MnSbSe2I in C2/m was studied in r²SCAN+rVV10, where its stiffness coefficient c44 equals 22.0 GPa, its stiffness coefficient c55 equals 22.1 GPa, its stiffness coefficient c66 equals 31.9 GPa, its stiffness coefficient c15 equals 5.3 GPa, its stiffness coefficient c25 equals 5.1 GPa and its stiffness coefficient c35 equals -3.4 GPa.

Within r²SCAN, Bi2ZnZr3Hf3 in P-62m, hexagonal is found to have a stiffness coefficient c11 of 201 GPa, a stiffness coefficient c12 of 80.1 GPa, a stiffness coefficient c13 of 74.6 GPa, a stiffness coefficient c33 of 155 GPa and a stiffness coefficient c44 of 72.0 GPa.

Within r²SCAN+rVV10, CuBi2CsS4 in Cmc21, orthorhombic is found to have a stiffness coefficient c11 of 96.0 GPa, a stiffness coefficient c12 of 30.4 GPa, a stiffness coefficient c13 of 16.2 GPa, a stiffness coefficient c22 of 49.4 GPa, a stiffness coefficient c23 of 16.8 GPa and a stiffness coefficient c33 of 34.0 GPa.

Within r²SCAN, V5Si3 in I4/mcm is found to have a stiffness coefficient c11 of 418 GPa, a stiffness coefficient c12 of 90.7 GPa, a stiffness coefficient c13 of 115 GPa, a stiffness coefficient c33 of 351 GPa, a stiffness coefficient c44 of 134 GPa and a stiffness coefficient c66 of 121 GPa.

Within r²SCAN, RuNi2Ca4C5 in C2/m, monoclinic is found to have a stiffness coefficient c46 of 1.4 GPa.

AlFeLa in C2/m, monoclinic was studied in r²SCAN, where its stiffness coefficient c44 equals 41.7 GPa, its stiffness coefficient c55 equals 23.5 GPa, its stiffness coefficient c66 equals 53.5 GPa, its stiffness coefficient c15 equals 16.2 GPa, its stiffness coefficient c25 equals 4.7 GPa and its stiffness coefficient c35 equals -15.6 GPa.

Within r²SCAN, YScAu in P-62m is found to have a stiffness coefficient c11 of 107 GPa, a stiffness coefficient c12 of 90.6 GPa, a stiffness coefficient c13 of 54.3 GPa, a stiffness coefficient c33 of 124 GPa and a stiffness coefficient c44 of 49.9 GPa.

Within r²SCAN, Zn2Ag3Mg4 in C2/m, monoclinic is found to have a stiffness coefficient c46 of -24.1 GPa.